Calculated properties

WO2F (C2/c) / r²SCAN+U and HSE06 / highest longitudinal-optic (LO) polar mode frequency: 821 cm⁻¹